crystal; space group; case; functional; remark; result
ZnAl2SnN4; Pm, no. 6; tin-site bismuth, site fraction 1/4; r2SCAN; -; "net spin moment of the cell 1 μB; largest spin moment on one atom 0.312 μB"
SrGa2B2O7; Cmcm, no. 63; neutral gallium vacancy, 48-atom simulation cell; PBEsol; -; "net spin moment of the cell 3 μB; largest spin moment on one atom 0.576 μB"
Ni6Cu7Al; Amm2, no. 38; nickel-site gold (site 6 of 6), dopant: Au, 16.7%; BEEF-vdW; doubtful; net spin moment of the cell 0.000 μB
Zr3Ge2SiN8; Imm2, no. 44; neutral nitrogen vacancy (next to 1 Ge and 3 Zr), 28-atom simulation cell; PBEsol; doubtful: the moment doesn't fit the electron count, so bands are partly filled on this k-mesh; "net spin moment of the cell 0.580 μB; largest spin moment on one atom 0.045 μB"
Be3CdZn3S7; R3m, no. 160; neutral interstitial lithium atom, 42-atom simulation cell; r2SCAN; doubtful; "net spin moment of the cell 0.000 μB; largest spin moment on one atom 0.000 μB"
rhombohedral perovskite LaAlO3; -; lanthanum-site vanadium, site fraction 1/8; r2SCAN; -; "net spin moment of the cell 2 μB; largest spin moment on one atom 1.867 μB"
InGaAlSb3; P3m1, no. 156; aluminum-site silicon (site 2 of 2), dopant: Si, 25%; r²SCAN0; doubtful: the moment doesn't fit the electron count, so bands are partly filled on this k-mesh; "net spin moment of the cell 0.777 μB; largest spin moment on one atom 0.160 μB"
Sc2BiSbTe6; Cm, no. 8; neutral scandium vacancy (site 1 of 2), 30-atom simulation cell; SCAN+rVV10; doubtful: the moment doesn't fit the electron count, so bands are partly filled on this k-mesh; "net spin moment of the cell 2.777 μB; largest spin moment on one atom 0.371 μB"
ZrVI6; P-31m; Se substituting for I, 1 in 18; LDA; "not the ground state; doubtful: the moment doesn't fit the electron count, so bands are partly filled on this k-mesh"; "net spin moment of the cell 7.46 μB; largest spin moment on one atom 2.618 μB"
α-GeSe; Pnma; Nb substituting for Ge, 12.5% Nb; PBEsol; doubtful; "net spin moment of the cell 0.450 μB; largest spin moment on one atom 0.296 μB"
Na2ZrF6; P-31m, no. 162; neutral zirconium interstitial, 27-atom simulation cell; r2SCAN; -; net spin moment of the cell 2 μB
rhombohedral Al4C3; R-3m; Cr substituting for Al (4-fold site), 1 in 36; r2SCAN; -; "net spin moment of the cell 3 μB; largest spin moment on one atom 2.276 μB"
AgCuHgSnTe4; I-4, no. 82; neutral tin vacancy, 32-atom simulation cell; r²SCAN+rVV10; doubtful: the moment doesn't fit the electron count, so bands are partly filled on this k-mesh; "net spin moment of the cell 0.750 μB; largest spin moment on one atom 0.071 μB"
AlSb; -; aluminum-site copper, site fraction 1/27; r²SCAN+rVV10; doubtful: the moment doesn't fit the electron count, so bands are partly filled on this k-mesh; "net spin moment of the cell 1.25 μB; largest spin moment on one atom 0.177 μB"
K5AuBi2; R-3m, no. 166; neutral potassium vacancy (next to 6 Bi and 8 K), 32-atom simulation cell; r2SCAN; doubtful; net spin moment of the cell 0.997 μB
double perovskite Ba2YSbO6; Fm-3m, no. 225; antimony-site tin, site fraction 1/4; rMS-RPBEl; doubtful; "net spin moment of the cell 0.328 μB; largest spin moment on one atom 0.027 μB"
Ba2Mn2As2O; C2/m, no. 12; neutral arsenic vacancy, 28-atom simulation cell; HSE06; doubtful; "net spin moment of the cell 0.250 μB; largest spin moment on one atom 4.376 μB"
Cd4Hg2S5Se; P3m1; Bi substituting for Hg (next to 1 S and 3 Se), 1 in 6; rSCAN; doubtful: the moment doesn't fit the electron count, so bands are partly filled on this k-mesh; "net spin moment of the cell 0.778 μB; largest spin moment on one atom 0.062 μB"
CdZn3S2Se2; R3m, no. 160; zinc-site bismuth (next to 4 S), site fraction 1/12; r2SCAN; -; "net spin moment of the cell 1 μB; largest spin moment on one atom 0.311 μB"
Ga2Al2B3P7; Cm, no. 8; neutral phosphorus antisite on the boron site (site 3 of 3), 42-atom simulation cell; PBE0; -; "net spin moment of the cell 0.000 μB; largest spin moment on one atom 0.000 μB"
LuGe2TaO8; I-4, no. 82; oxygen-site nitrogen (site 2 of 2), site fraction 1/16; r²SCAN+rVV10; -; "net spin moment of the cell 1 μB; largest spin moment on one atom 0.632 μB"
Ruddlesden-Popper Ba2SnO4; I4/mmm, no. 139; oxygen-site germanium (next to 1 Sn), site fraction 1/20; PBEsol+D3(BJ); -; "net spin moment of the cell 2 μB; largest spin moment on one atom 1.334 μB"
L12-ordered CoPt3; -; platinum-site nickel, site fraction 1/24; HSE12s; doubtful; net spin moment of the cell 29.67 μB
SrAgCrSe3; P21/m; neutral Sr vacancy, 24-atom cell; MVS; doubtful: the moment doesn't fit the electron count, so bands are partly filled on this k-mesh; "net spin moment of the cell 10.73 μB; largest spin moment on one atom 3.352 μB"